Simulation summary

Formula, Symmetry, System, observed, Functional, Remark, Electron affinity [eV]
GaAlBAs3(010) surface, "Cm, no. 8", t_film = 3.8 Å, -, DFT-r2SCAN, -, 3.6
Pb3SnSe4(110) surface, "P4/mmm, no. 123", t_film = 9.1 Å, -, DFT-HSE06, -, 3.6
calcium nitride fluoride (Ca2NF), "Fd-3m, no. 227", "(001)-oriented surface, t_film = 7.4 Å", -, DFT-PBEsol, -, 1.6
ZnPS3, -, "point defect Cd_Zn in a sheet, 1-in-6 replacement", -, DFT (LDA), -, 3.9
Y2CS(11-20) surface, "P6_3/mmc, no. 194", t_film = 7.3 Å, -, DFT (LDA), -, 2.7
wurtzite cadmium selenide(10-10) surface, -, t_film = 14.9 Å, "CdSe (wurtzite, P63mc): electron affinity 4.95 eV (300 K)", vdW-DF2, -, 4.9
lead sesquioxide (Pb2O3), -, "(001)-oriented film, roughly 9 Å in thickness, outermost Pb sites occupied by Sn", -, HISS, -, 4.5
HPbOI, "C2/m, no. 12", "2D slab, 3-layer", -, BEEF-vdW, -, 3.7
AlBiO4(100) surface, "Cmmm, no. 65", t_film = 6.5 Å, -, r2SCAN+D3(BJ)-ATM, -, 7.2
ordered Hg0.25Zn0.75S(11-20) surface, "P3m1, no. 156", t_film = 5.8 Å, -, DFT-HSE06, -, 3.6
BiInSb2Te6, "Pm, no. 6", "2D slab, 1L", -, DFT (LDA), doubtful, 4.8
ZnTa2O6, P42/mnm, "(001) surface, 4.6 Å film", -, DFT-PBEsol, -, 7.5